Simulation summary

Within GGA-PBEsol, interstitial H at the Σ3 (111)[1-10] STGB in CsCl-structured RuAl (segregant areal density 1.62 nm^-2) (remark: not checked against measurements) is found to have a segregation energy from the same sort of site in bulk RuAl (negative if bound) (most stable site) of -0.06 eV.